First-principles data

formula  symmetry  case  observed  method  remark  formation enthalpy [eV per atom]
Ir4Mn3Al  Im-3m  -  -  MACE-MPA-0 (machine-learned potential)  -  -0.40
cubic ZrO$_{2}$  -  -  ZrO2 (phase not stated): formation enthalpy -259 kcal/mol (298 K)  LDA  doubtful: it includes the strain energy of another functional's geometry  -3.81
La$_{3}$Sc$_{2}$N$_{5}$  C2/m  -  -  MACE-MPA-0+D3(BJ) (machine-learned potential)  -  -1.59
ScGe$_{2}$SbTe$_{5}$  P3m1  -  -  r²SCAN  doubtful: it includes the strain energy of another functional's geometry  -0.43
CoPtNi$_{6}$Si$_{8}$  Pm  -  -  vdW-DF-cx  doubtful: it includes the strain energy of another functional's geometry  -0.55
SrCaZr$_{2}$O$_{6}$  P4/mmm  -  -  LDA  doubtful: it includes the strain energy of another functional's geometry  -3.63
SbVO$_{3}$F  P2$_{1}$/c  -  -  PBE+U  -  -2.34
Bi$_{3}$GaO$_{6}$  R3  -  -  r²SCAN  doubtful: it includes the strain energy of another functional's geometry  -1.41
Zn4InScO7  P63/mmc  -  -  SevenNet-0 (machine-learned potential)  -  -1.86
TaSi5C2Ge4  Pm  -  -  PW91  doubtful: it includes the strain energy of another functional's geometry  0.25
Ti$_{2}$Te$_{3}$S  -  two-dimensional crystal  -  GGA-PBEsol  -  -0.74
LaIrSi$_{3}$  I4mm  -  -  MACE-MPA-0 (machine-learned potential)  -  -0.87
ZrNbCl$_{6}$  Fm-3m  -  -  GGA-PBEsol  -  -1.39
AlW$_{3}$  R-3m  -  -  PET-OMAD-S (machine-learned potential)  -  0.20
Mn$_{3}$Fe$_{3}$Ni$_{2}$  P4mm  -  -  SevenNet-0 (machine-learned potential)  -  0.03
ZrTeO$_{4}$F$_{2}$  Pmmm  -  -  GGA-PBE  -  -2.00
Y$_{2}$ScInN$_{4}$  R3m  -  -  SevenNet-l3i5 (machine-learned potential)  -  -1.27
Ga$_{3}$AlP$_{2}$Bi$_{2}$  Amm2  -  -  LAK  -  -0.17
SrCaH$_{4}$  Pmn2$_{1}$  -  -  PET-OMat-S (machine-learned potential)  -  -0.56
Li$_{2}$RhScO$_{4}$  P-3m1  -  -  SCAN  doubtful: the cell isn't fully relaxed  -2.25
AlV  P-6m2  -  -  GGA-PBEsol  -  -0.15
InGa$_{3}$Se$_{2}$S$_{2}$  P3m1  -  -  PET-OMat-S+D3(BJ) (machine-learned potential)  -  -0.59
ordered Zn0.25Hg0.75Se0.125S0.125Te0.75  R3m  -  -  PET-OMat-S (machine-learned potential)  -  -0.23
ZnTiPt$_{2}$  Fm-3m  -  -  GGA-PBE  -  -0.74
GaB$_{5}$N$_{4}$P$_{2}$  P3m1  -  -  PET-MAD-S 1.6 (machine-learned potential)  doubtful: it includes the strain energy of another functional's geometry  -0.07
Nb$_{3}$Ru$_{6}$Co$_{2}$Ni  Pmm2  -  -  PET-OMat-S (machine-learned potential)  -  -0.13
Zr$_{2}$N  P4$_{2}$/mnm  -  -  GGA-PBEsol  -  -1.41
GeBi$_{4}$Te$_{7}$  P-3m1  -  formation enthalpy -191 kJ/mol  LDA  doubtful: it includes the strain energy of another functional's geometry  -0.17
eta2-AlCu  -  -  formation enthalpy -9.8 kcal/mol (298 K)  GGA-PBEsol  doubtful: it includes the strain energy of another functional's geometry  -0.23
LiMgPtSn  F-43m  -  -  LDA  -  -0.72
Al$_{3}$BSb$_{2}$As$_{2}$  Pmm2  -  -  GGA-PBE  -  -0.03
InGaS$_{3}$  R32  -  -  GGA-PBE  -  -0.51